Simulation summary

CuAu-I-type PtMn, Ru_Mn center, 1 out of 16 | GGA-PBEsol (remark: doubtful: the run may have ended in a false, metastable or unconverged electronic or spin state) | cell parameter a: 2.730 Å | lattice parameter c: 3.728 Å